First-principles data

cubic Y2O3 (Ia-3), vacancy of Y, charge +2, spin 3/2, on the Y site with 6 O at a mean 2.28 Å, about C2 symmetry, nucleus: Y with 6 O at 2.23 to 2.32 Å, 2.28 Å from the atom with the most spin, mean of 2 alike by hybrid DFT (HSE06) (remark: the state is in doubt; the ground state is unsure; the isotropic part lacks core polarization) → isotropic part of the ⁸⁹Y hyperfine tensor 1.67 MHz, A$_{dip}$(⁸⁹Y) (A∥ = A$_{iso}$ + 2A_dip) -0.32 MHz